First-principles data

CuZn2GaS4 (I-4) / PET-OMAD-S (machine-learned potential) (remark: without LO-TO splitting) / top optical phonon: 352 cm⁻¹
TaWMo4 (Cmmm), -3% (010) biaxial strain, out-of-plane dimension fixed / EAM (force field) (remark: without LO-TO splitting) / top optical phonon: 293 cm⁻¹